DFT results

Q: What does r2SCAN+rVV10//rev-vdW-DF2 give for BH3* → BH2* + H* on Mo(110) precovered with 10.7 F/nm² (1.12 nm² cell) (remark: the same calculation in rev-vdW-DF2 missed its lab check on clean surfaces' barriers; the layer has a lower arrangement that the search missed; the layer rearranges into a higher form than its reference, and a lower one may exist; any barrier to entering the layer is left out)?
A: The saddle-point energy with respect to the gaseous reactant is -2.58 eV.

Q: What does r2SCAN+rVV10//rev-vdW-DF2 give for the reaction Ti(CH3)2Cp2* → Ti(cyclo[CCHCHCHCH])(CH3)2(Cp)* + H* on Si-terminated C54-TiSi2(111) precovered with 17.6 Ti per nm² (1.82 nm² cell) (remark: the same calculation in rev-vdW-DF2 missed its lab check on clean surfaces' barriers; may include the slab's own magnetism; the program warned about an electronic state; the barrier may be too low, as DFT didn't follow the whole path)?
A: The saddle-point energy with respect to the gaseous reactant is -3.01 eV.

Q: What does RPBE//rev-vdW-DF2 give for the reaction Al(hfac)(CH3)2* → Al(CH3)2* + hfac* on Ru(0001) (hfac: hexafluoroacetylacetonate) (remark: only an estimate, as no saddle converged; further bonds break past the saddle)?
A: The saddle-point energy with respect to the gaseous reactant is 1.02 eV.

Task: estimate the RPBE//rev-vdW-DF2 result for the reaction Zn(C2H5)Cl* → Zn(C2H5)* + Cl* on Ir(111).
Answer: saddle-point energy with respect to the gaseous reactant -0.54 eV

Q: What does rev-vdW-DF2 give for the reaction Rh(C2H4)2(Cp)* → Rh(C2H4)(Cp)* + C2H4* on Rh(111) precovered with 5.1 H per nm² (1.57 nm² cell) (remark: this method missed its lab check on clean surfaces' barriers; a lower path, on which other bonds change too, may exist; any barrier to entering the layer is left out; only an estimate, as no saddle converged)?
A: The saddle-point energy with respect to the gaseous reactant is -0.18 eV.

Q: What does RPBE//rev-vdW-DF2 give for Al(iPr-amd)I2* → AlI2* + iPr-amd* on Al/Co-terminated CoAl(110) (iPr-amd: N,N'-diisopropylacetamidinate) (remark: only an estimate, as no saddle converged; further bonds break past the saddle)?
A: The saddle-point energy with respect to the gaseous reactant is 2.48 eV.

Q: What does RPBE//rev-vdW-DF2 give for the elementary step SiBrI3* + * → SiI3* + Br* on tetragonal MoSi2(112) with Si termination?
A: The saddle-point energy with respect to the gaseous reactant is 0.40 eV.

Task: estimate the r2SCAN+rVV10//rev-vdW-DF2 result for the reaction Cu(hfac)2* → Cu(hfac)* + hfac* on Al-terminated θ-CuAl2(001) precovered with 15.9 Al per nm² (1.83 nm² cell, hfac: hexafluoroacetylacetonate) (remark: the same calculation in rev-vdW-DF2 missed its lab check on clean surfaces' barriers).
Answer: saddle-point energy with respect to the gaseous reactant -4.60 eV

Task: estimate the r2SCAN+rVV10//rev-vdW-DF2 result for the reaction Ni(acac)2* → Ni(acac)* + acac* on Al/Ni-terminated NiAl(110) precovered with 2.4 CH3 per nm² (1.64 nm² cell, acac: acetylacetonate) (remark: the same calculation in rev-vdW-DF2 missed its lab check on clean surfaces' barriers; any barrier to entering the layer is left out; only an estimate, as no saddle converged).
Answer: saddle-point energy with respect to the gaseous reactant -1.56 eV

Q: What does RPBE//rev-vdW-DF2 give for the dissociation step *AlH(CH3)Cl → *AlHCl + *CH3 on the (110) facet of IrAl terminated by both Al and Ir?
A: The saddle-point energy with respect to the gaseous reactant is -1.41 eV.